Simulation summary

Crystal & Space group & Case & Theory & Remark & Average electron effective mass [m₀] \\
\hline
lead cadmium telluride (Pb$_3$CdTe$_4$) & Amm2 & - & r²SCAN+rVV10 & - & 0.35 \\
PbZn2O3 & Immm & at 2.5 GPa & HSE06 & - & 0.81 \\
cadmium lead selenide (CdPb$_3$Se$_4$) & I-42m & - & HSE06 & doubtful & 0.52 \\
Al$_6$AsP$_5$ & Cm & ε_[001] = -2%, uniaxial & LAK & - & 0.35 \\
ordered GeTe$_{0.5}$S$_{1.5}$ & C2 & ε_[010] = +1%, uniaxial & WC & - & 0.89 \\
AlZnPSe & R3m & - & PBEsol & doubtful & 0.14 \\
lead aluminum zirconium oxide (PbAl$_2$ZrO$_6$) & P4/mmm & - & PBEsol & - & 0.68 \\
NaLiMgZrSe4 & P2/m & - & PBEsol & - & 0.38 \\